Simulation summary

compound  space group  case  functional  result
In₃AsSb₂  C2/m  Te on the Sb site (Te_Sb) (next to 5 In and 1 Sb), sublattice concentration 1/8  DFT (r2SCAN)  N(E) within ~0.4 eV of E_F 0.359 states/eV per atom
ScAsTe  P4/nmm  Ge on the As site (Ge_As), sublattice concentration 1/8  DFT (LDA)  N(E) within ~0.4 eV of E_F 0.317 states/eV per atom
FeNbF6  Fm-3m  V substituting for Nb, 1 in 4  DFT (LDA)  N(E) within ~0.4 eV of E_F 0.628 states/eV per atom; electron spin polarization in an energy window around E_F -52.38 %; total magnetic moment per cell 16.18 μB; highest spin moment of any atom 3.661 μB
Ga₃LaMg₄  P4/mmm  -  DFT-PBEsol  N(E) within ~0.4 eV of E_F 0.353 states/eV per atom